crystal, symmetry, method, atomic volume [A^3/atom]
La2Ni2Al, C2/c, r²SCAN, 20.8
BiAuAg₆, #187, r²SCAN, 18.8
Au₃Ta, #187, r²SCAN, 17.6
ordered Cu₂Ga₀.₅Al₀.₅, #12, r²SCAN, 12.4
NaCu3O2, Ibam, r²SCAN, 12.7
Fr2KYbI6, Fm-3m, r²SCAN+rVV10, 48.5
MnCrNb₂, #123, r²SCAN, 14.6
LiAgI2, P3m1, r²SCAN+rVV10, 33.4